Calculated properties

r2SCAN run on CrMnRhZn in F-43m finished: bulk modulus K = 139 GPa
r2SCAN+rVV10 run on KCdSb in P4/nmm finished: bulk modulus K = 27 GPa
r2SCAN run on La4Co3C5 in C2/m finished: bulk modulus K = 92 GPa
r2SCAN+rVV10 run on C10H8Br2Fe in P2_1 finished: bulk modulus K = 12 GPa
r2SCAN run on Ti5V in Amm2 finished: bulk modulus K = 107 GPa
r2SCAN+U run on Li3CrO4 in P2_12_12_1 finished: bulk modulus K = 67 GPa
r2SCAN run on TaMnFeSn in F-43m finished: bulk modulus K = 145 GPa
r2SCAN run on CuNiAsS2 in Cmc2_1 finished: bulk modulus K = 107 GPa